With DFT (r2SCAN), we obtain for Si on Al's site in wurtzite AlN (P63mc) an ε(+/−) − Ev of 4.95 eV. Calculations on a substitutionally disordered alloy of Bi2O2Te0.25Se0.75 (I4/mmm) with DFT (r2SCAN) yield a V/N of 19 A^3/atom. Calculations on Nb vacancy in Nb2SiTe4 (P21/c) (site 4e at 0.35 0.71 0.25) with r2SCAN+rVV10 with HSE06 band edges yield an acceptor ionization energy (0/−) of 0.04 eV and an Ec − ε(0/−) of 0.33 eV. Calculations on a silicon-for-aluminum substitution in Cu2InAlSe4 (I-42m) (under the most favorable growth conditions for the defect) with r2SCAN with HSE06 band edges yield a formation energy with the Fermi level at midgap of 0.37 eV. With DFT (r2SCAN), we obtain for Pt5Se4 (P21/c) a DOS at EF with SOC of 0.31 per eV per atom. Calculations on WAlB MAB phase(110) (terminated by a half layer of Al over B and, on the other side, terminated by a half layer of Al over W) with DFT (r2SCAN) yield an averaged surface energy E_surf of 3.02 J/m2 and an average tensile surface stress (τ11 + τ22)/2 of 2.4 N/m. Calculations on PbSnTe2(0001) (R-3m) (terminated by a half layer of Sn over Te) with r2SCAN+rVV10 yield a surface energy γ of 0.4 J/m2. With r2SCAN with HSE06 band edges, we obtain for Ga on Be's site in CuBeGaSe3 (Cm) (remark: further charges may be stable) an ε(+/−) − Ev of 1.51 eV and an Ec − ε(+/−) of 0.28 eV. With r2SCAN+rVV10 with HSE06 band edges, we obtain for a lithium-for-magnesium substitution in ordered Mg0.5Zn0.5Se (Cm) (at (0, 0, 0), Wyckoff 2a) (remark: further charges may be stable) an acceptor ionization energy (0/−) of 0.66 eV and an Ec − ε(0/−) of 2.33 eV. With r2SCAN with HSE06 band edges, we obtain for a hydrogen interstitial defect in beta-B2O3 (Cmc21) an ε(+/−) − Ev of 5.30 eV and an Ec − ε(+/−) of 5.34 eV. Calculations on silicon hopping between interstitial positions in ZnTe (q=+2) with hybrid DFT (HSE06) yield a migration barrier for 3D percolation of 1.28 eV. With hybrid DFT (HSE06), we obtain for a chlorine-for-oxygen substitution in Ge(SeO3)2 (Pa-3) an ε(+/0) − Ev of 2.88 eV, a donor ionization energy (+/0) of 2.21 eV, an acceptor ionization energy (0/−) of 4.09 eV and an Ec − ε(0/−) of 1.01 eV. Calculations on S on Cl's site in In2Ta3Cl9 (C2/m) (site 4g at 0 0.27 0, in the growth that favours it most) with r2SCAN+rVV10 with HSE06 band edges (remark: further charges may be stable) yield a formation energy with the Fermi level at midgap of -0.09 eV. Calculations on Rb2S3(010) (Cmc21) (terminated by Rb over Rb and 2 S, from the bulk band edges) with hybrid DFT (HSE06) yield an electron affinity (EA) of 1.1 eV. With hybrid DFT (HSE06), we obtain for the (30-1) surface of Cd2OS (Cm) (ending in OS (out of CdO2S2) over 2 Cd, from the bulk band edges) an electron affinity (EA) of 5.3 eV. With DFT (r2SCAN), we obtain for La2Mo2O7(010) (Pnnm) (terminated by O over La, O and MoO) an outward relaxation of surface O atoms relative to the slab center of -0.03 angstrom.